{"compound": "amorphous indium zinc oxide with an atomic In:Zn ratio of 2:1", "system": "O atom (neighbours In at 2.07 Å (which has 5 O), In at 2.13 Å (5 O), In at 2.17 Å (5 O), In at 2.42 Å (6 O); 3.99 Å from the defect) at an O vacancy (charge +2; the missing O was bonded to 2 In and 1 Zn; nearest metals Zn at 1.5 Å, In at 2.1 Å, Zn at 2.7 Å, In at 2.9 Å and Zn at 3.1 Å), 1 eV smearing, energy calibration from the experimental ZnO peak position", "method": "r2SCAN with a full core hole", "remark": "not checked against measurements; a learned potential made the glass", "O K-edge absorption intensity at the top of peak 1 of 2 (as a cross section) [Mb]": 0.86, "O K-edge XAS intensity at the top of peak 2 of 2 (as a cross section) [Mb]": 1.01}
{"compound": "amorphous gallium zinc oxide with an atomic Ga:Zn ratio of 2:1", "system": "O atom (of a hydroxyl; neighbours Ga at 1.95 Å (which has 5 O), Zn at 2.10 Å (4 O), Zn at 2.10 Å (5 O); H at 1.000 Å; 1.0 Å from the defect) at interstitial H (charge +1; as a hydroxyl; nearest metals Ga at 2.4 Å, Zn at 2.5 Å, Zn at 2.5 Å, Ga at 2.7 Å and Ga at 2.8 Å), 1 eV smearing, energy calibration from the experimental ZnO peak position", "method": "r2SCAN with half a core hole", "remark": "not checked against measurements; a learned potential made the glass", "σ_peak of the O K-edge absorption (single peak) [Mb]": 1.87}
{"compound": "amorphous InGaZnO4 (cooled at 270 K/ps)", "system": "O atom (neighbours Ga at 1.90 Å (which has 4 O), Ga at 1.91 Å (4 O), Zn at 2.11 Å (5 O), In at 2.27 Å (5 O)), defect-free, quenched sample 7, 1 eV broadening, energy scale calibrated to ZnO's measured peak", "method": "LAK with a full core hole on r2SCAN geometries", "remark": "not checked against measurements; a learned potential made the glass", "O K-edge absorption intensity at the top of peak 1 of 3 (as a cross section) [Mb]": 0.95, "O K-edge XAS intensity at the top of peak 2 of 3 (as a cross section) [Mb]": 1.00, "maximum cross-section of the 3rd of 3 peaks in the O K-edge absorption spectrum [Mb]": 0.97}
{"compound": "amorphous oxide with a metal composition of In:Ga:Zn = 1:4:1", "system": "O atom (neighbours Ga at 1.79 Å (which has 4 O), Ga at 1.95 Å (5 O), Zn at 1.97 Å (4 O)), undefected host, quenched structure no. 6, broadening width 1 eV, energies corrected to reproduce the experimental peak in ZnO", "method": "r2SCAN with a full core hole", "remark": "not checked against measurements; a learned potential made the glass", "O K-edge absorption intensity at the top of peak 1 of 4 (as a cross section) [Mb]": 1.00, "O K-edge XAS intensity at the top of peak 2 of 4 (as a cross section) [Mb]": 0.74, "maximum cross-section of the 3rd of 4 peaks in the O K-edge absorption spectrum [Mb]": 0.73, "oxygen K-edge X-ray absorption cross section at peak 4 of 4 [Mb]": 0.65}
{"compound": "amorphous In-Ga-Zn oxide (In:Ga:Zn = 2:1:1)", "system": "O atom (neighbours Ga at 1.84 Å (which has 5 O), Zn at 1.87 Å (4 O), Zn at 1.89 Å (4 O)), defect-free, quenched sample 6, 1 eV broadening, energy scale calibrated to ZnO's measured peak", "method": "LAK with a full core hole on r2SCAN geometries", "remark": "not checked against measurements; a learned potential made the glass", "O K-edge absorption intensity at the top of peak 1 of 3 (as a cross section) [Mb]": 1.21, "O K-edge XAS intensity at the top of peak 2 of 3 (as a cross section) [Mb]": 0.83, "maximum cross-section of the 3rd of 3 peaks in the O K-edge absorption spectrum [Mb]": 0.53}
{"compound": "amorphous In-Ga-Zn oxide (In:Ga:Zn = 2:3:1)", "system": "O atom (neighbours Ga at 1.92 Å (which has 4 O), Ga at 1.99 Å (5 O), In at 2.29 Å (5 O), In at 2.49 Å (5 O); 2.53 Å from the defect) at an O vacancy (charge +2; the missing O was bonded to 2 In and 2 Ga; nearest metals Ga at 2.1 Å, In at 2.3 Å, Ga at 2.4 Å, In at 2.7 Å and Ga at 3.3 Å), 1 eV broadening, energy scale calibrated to ZnO's measured peak", "method": "LAK with a full core hole on r2SCAN geometries", "remark": "not checked against measurements; a learned potential made the glass", "O K-edge absorption intensity at the top of peak 1 of 2 (as a cross section) [Mb]": 1.52, "O K-edge XAS intensity at the top of peak 2 of 2 (as a cross section) [Mb]": 0.69}
{"compound": "glassy In2O3", "system": "O atom (neighbours In at 2.11 Å (which has 5 O), In at 2.14 Å (5 O), In at 2.33 Å (6 O), In at 2.39 Å (6 O); 2.53 Å from the defect) at an O vacancy (charge +2; the missing O was bonded to 3 In; nearest metals In at 2.3 Å, In at 2.3 Å, In at 2.6 Å, In at 3.0 Å and In at 3.5 Å), 1 eV smearing, energy calibration from the experimental ZnO peak position", "method": "r2SCAN with half a core hole", "remark": "not checked against measurements; a learned potential made the glass; includes a lasting rearrangement of the glass", "O K-edge absorption intensity at the top of peak 1 of 3 (as a cross section) [Mb]": 1.11, "O K-edge XAS intensity at the top of peak 2 of 3 (as a cross section) [Mb]": 0.89, "maximum cross-section of the 3rd of 3 peaks in the O K-edge absorption spectrum [Mb]": 0.67}
{"compound": "amorphous oxide with a metal composition of In:Ga:Zn = 3:1:2", "system": "O atom (neighbours In at 2.13 Å (which has 5 O), In at 2.17 Å (5 O), Zn at 2.20 Å (5 O), In at 2.22 Å (5 O)), undefected host, quenched structure no. 7, broadening width 1 eV, energies corrected to reproduce the experimental peak in ZnO", "method": "r2SCAN with a full core hole", "remark": "not checked against measurements; a learned potential made the glass", "O K-edge absorption intensity at the top of peak 1 of 3 (as a cross section) [Mb]": 0.79, "O K-edge XAS intensity at the top of peak 2 of 3 (as a cross section) [Mb]": 0.86, "maximum cross-section of the 3rd of 3 peaks in the O K-edge absorption spectrum [Mb]": 0.61}